Calculated properties

cubic Laves phase HfW₂ by DFT (r2SCAN) → shear modulus 102 GPa, elastic modulus 267 GPa